According to r2SCAN on r2SCAN+rVV10 geometries, a surface Ta atom (bonded to 3 N, and to Cl and Mo of the adsorbate; level with the adsorbate-free surface's top heavy atom) beside reacted MoCl5 (split into Cl2Mo (on Ta) and 3 × Cl (on Ta)) on bare θ-TaN(0001), ending in Ta (areal coverage of 1.12 per square nanometer) (remark: the surface is metastable, as it has a lower form; other products may be lower) has a Bader charge on Ta in the ground state of 1.00 e and a Bader charge of Ta with the core hole (hole charge included) of 0.33 e.
According to r²SCAN, an extra Ta atom in amorphous W64B20N16 (relaxed from the largest voids, mean over sites) (remark: a learned potential made the glass) has a net Bader charge on Ta at the saddle point of the lowest-barrier jump of 1.25 e, a volume assigned to tantalum by Bader partitioning at the transition state of the lowest-activation-energy hop of 13.4 Å3, an atomic magnetic moment of Ta at the saddle of the minimum-barrier hop of 0 μB and a distance between Ta and the closest neighboring atom at the saddle point of the lowest-barrier jump of 2.14 Å.
At the r²SCAN level, Ta incorporated on the Al sublattice (Ta(Al)) in cubic AlMo3 (No. 223) shows a Bader charge on Ta of 0.58 e, an atomic magnetic moment of tantalum of 0 μB, a defect relaxation volume of 5.9 Å3 and a nearest Ta–Mo separation of 2.80 Å.
At the r²SCAN level, Ca on Zr's site next to Ta on Zr's site in monoclinic ZrO2 (P21/c) (charge -1, atom: Ta with 7 O at 1.86 to 2.26 Å, part of the defect) shows a ground-state Bader charge of Ta of 2.91 e.
At the r²SCAN level, substitutional Ta on the Zr site in amorphous Ni50Zr50 (arithmetic mean over sites) (remark: a learned potential made the glass) shows a Bader charge of Ta of 0.44 e, a volume of the Bader basin of Ta of 18.4 Å3, an on-site magnetic moment of Ta of 0 μB and a shortest interatomic distance from Ta of 2.47 Å.
According to r2SCAN on r2SCAN+rVV10 geometries, a surface Ta atom (bonded to H and 10 Ta; level with the adsorbate-free surface's top heavy atom; one of 3 alike) beside reacted SiH3(NiPr2) (split into C6H14NSi (on Ta) and 3 × H (on Ta)) on adsorbate-free Ta (110) facet (areal coverage of 0.81 per square nanometer) (remark: other products may be lower) has a Bader charge on Ta in the ground state of 0.05 e, a Bader charge of Ta with the core hole (hole charge included) of -0.64 e and a highest minus lowest initial-state Ta 4f7/2 core-level shift (CLS) among like atoms of 0.14 eV.
According to r²SCAN, Ta incorporated on the Nb sublattice (Ta(Nb)) in cubic NbC (No. 225) has a Bader charge on Ta of 2.04 e, an atomic magnetic moment of tantalum of 0 μB, a defect relaxation volume of -0.3 Å3 and a nearest Ta–C separation of 2.21 Å.
At the r²SCAN level, a Ta atom (bonded to 1 O at 2.08 Å, 5 N at 2.23 to 2.39 Å and 1 Ta at 2.75 Å; 2.9 Å from the defect's centre; in the electrode's outer plane) at H on O's site (1.9 Å into the amorphous HfO2 from the electrode's outer plane) in a stack of TaN(001)/a-HfO2/TaN(001) stack with 4.8 extra O atoms per nm² (remark: one small model of the interface; the stack has a lower, rebuilt form; includes a wider rearrangement of the stack; atoms move off their sites) shows a Bader charge on Ta in the ground state of 1.82 e.